DFT results

Ir2PtNiSi4 (space group Pm, #6), neutral platinum vacancy, 32-atom cell by PBE => mean outward shift of the defect site's first shell of neighbours -0.066 Å, largest shift of a host atom 0.170 Å
ZrSiTe (space group P4/nmm, #129), neutral zirconium vacancy, 24-atom cell by PBEsol => mean outward shift of the defect site's first shell of neighbours -0.071 Å, largest shift of a host atom 0.133 Å
ordered In0.5Ga0.5N (space group P-4m2, #115), neutral indium antisite on the gallium site, 32-atom cell by PBE => mean outward shift of the defect site's first shell of neighbours 0.161 Å, largest shift of a host atom 0.161 Å
ordered In0.8Ga0.2P0.6As0.4 (space group Cm, #8), neutral phosphorus antisite on the arsenic site (next to 4 In), 30-atom cell by PBEsol => mean outward shift of the defect site's first shell of neighbours -0.065 Å, largest shift of a host atom 0.081 Å
cubic spinel CdIn2O4, neutral indium vacancy, 28-atom cell by PBEsol => mean outward shift of the defect site's first shell of neighbours 0.241 Å, largest shift of a host atom 0.266 Å
VSi2 (space group P3_112, #151), neutral silicon vacancy, 27-atom cell by r2SCAN => mean outward shift of the defect site's first shell of neighbours -0.027 Å, largest shift of a host atom 0.153 Å
Hg2SO4 (space group P2/c, #13), neutral oxygen vacancy (site 1 of 2), 28-atom cell by r²SCAN+D3(BJ) => mean outward shift of the defect site's first shell of neighbours -0.316 Å, largest shift of a host atom 1.204 Å
Ti2CuAl (space group Pmmm, #47), neutral copper vacancy, 32-atom cell by PBEsol => mean outward shift of the defect site's first shell of neighbours 0.024 Å, largest shift of a host atom 0.121 Å
MoSiC2 (space group P63mc), neutral Si vacancy, 32-atom cell by PBE => mean outward shift of the defect site's first shell of neighbours 0.287 Å, largest shift of a host atom 0.447 Å
2H-SiC (space group P63mc), neutral Si-on-C antisite, 48-atom cell by PBEsol => mean outward shift of the defect site's first shell of neighbours 0.264 Å, largest shift of a host atom 0.270 Å
ordered In0.75Ga0.25P (space group R3m, #160), neutral indium vacancy (site 2 of 3), 32-atom cell by PBEsol => mean outward shift of the defect site's first shell of neighbours -0.274 Å, largest shift of a host atom 0.311 Å
ordered Zn0.5Cd0.5CO3 (space group R-3, #148), neutral zinc antisite on the cadmium site, 40-atom cell by PBE => mean outward shift of the defect site's first shell of neighbours -0.132 Å, largest shift of a host atom 0.144 Å
ilmenite CdSnO3 (space group R-3), neutral O vacancy, 30-atom cell by PBE => mean outward shift of the defect site's first shell of neighbours -0.103 Å, largest shift of a host atom 0.265 Å
GaAl5N6 (space group P3m1), neutral Al vacancy (site 1 of 5), 48-atom cell by PBEsol => mean outward shift of the defect site's first shell of neighbours 0.209 Å, largest shift of a host atom 0.209 Å
MgPbZr2S6 (space group Pm), neutral Zr vacancy, 30-atom cell by PBEsol => mean outward shift of the defect site's first shell of neighbours -0.019 Å, largest shift of a host atom 1.827 Å
ordered Tl2Ge0.5Sn0.5F6 (space group P-3m1, #164), neutral fluorine vacancy (next to 1 Sn), 36-atom cell by LDA => mean outward shift of the defect site's first shell of neighbours -0.101 Å, largest shift of a host atom 0.374 Å
InGa2Al3N6 (space group Cm, #8), neutral aluminum vacancy (site 3 of 3), 36-atom cell by PBE => mean outward shift of the defect site's first shell of neighbours 0.296 Å, largest shift of a host atom 0.305 Å
galena (PbS) (space group Fm-3m), neutral S vacancy, 32-atom cell by PBEsol => mean outward shift of the defect site's first shell of neighbours -0.064 Å, largest shift of a host atom 0.064 Å
B82-Zr2Al (space group P6_3/mmc, #194), neutral aluminum antisite on the zirconium site (14-fold site), 36-atom cell by PBEsol => mean outward shift of the defect site's first shell of neighbours -0.003 Å, largest shift of a host atom 0.154 Å
MAX-phase Mo2GaC, neutral gallium vacancy, 32-atom cell by r2SCAN => mean outward shift of the defect site's first shell of neighbours 0.002 Å, largest shift of a host atom 0.044 Å
Al3As2Sb (space group P3m1, #156), neutral aluminum antisite on the antimony site, 24-atom cell by PBEsol => mean outward shift of the defect site's first shell of neighbours -0.044 Å, largest shift of a host atom 0.117 Å
BaCdPF (space group P4/nmm, #129), neutral cadmium vacancy, 32-atom cell by PBEsol => mean outward shift of the defect site's first shell of neighbours 0.036 Å, largest shift of a host atom 0.226 Å
ordered Sc0.75In0.25N (space group I4/mmm, #139), neutral indium vacancy, 32-atom cell by PBE => mean outward shift of the defect site's first shell of neighbours 0.066 Å, largest shift of a host atom 0.070 Å
Mg4AsBr3Cl2 (space group P31m, #157), neutral chlorine antisite on the bromine site, 30-atom cell by r2SCAN => mean outward shift of the defect site's first shell of neighbours -0.082 Å, largest shift of a host atom 0.131 Å
Hf5ZrN6 (space group P2/m), neutral Hf vacancy (site 1 of 3), 24-atom cell by PBEsol => mean outward shift of the defect site's first shell of neighbours 0.092 Å, largest shift of a host atom 0.097 Å
beta-Mn-type Mo3Al2C, neutral aluminum vacancy, 24-atom cell by PBEsol => mean outward shift of the defect site's first shell of neighbours -0.044 Å, largest shift of a host atom 0.519 Å
WMoO6 (space group Amm2), neutral W-on-Mo antisite, 32-atom cell by rev-vdW-DF2 => mean outward shift of the defect site's first shell of neighbours 0.019 Å, largest shift of a host atom 0.035 Å
A15 Zr3Au (space group Pm-3n), neutral Zr vacancy, 32-atom cell by PBEsol => mean outward shift of the defect site's first shell of neighbours -0.042 Å, largest shift of a host atom 0.376 Å
ordered Sn0.5Ge0.5S0.5Se0.5 (space group Pm, #6), neutral sulfur vacancy (next to 3 Ge), 32-atom cell by rev-vdW-DF2 => mean outward shift of the defect site's first shell of neighbours -0.287 Å, largest shift of a host atom 0.548 Å
ordered TiTa0.5Nb0.5Al6 (space group Pmmm, #47), neutral titanium vacancy, 32-atom cell by r2SCAN => mean outward shift of the defect site's first shell of neighbours -0.012 Å, largest shift of a host atom 0.107 Å
Li2AuCd (space group Fm-3m), neutral Cd vacancy, 32-atom cell by r2SCAN => mean outward shift of the defect site's first shell of neighbours -0.211 Å, largest shift of a host atom 0.211 Å
TiTaSi2 (space group P-6m2, #187), neutral silicon vacancy, 36-atom cell by PBEsol => mean outward shift of the defect site's first shell of neighbours -0.120 Å, largest shift of a host atom 1.433 Å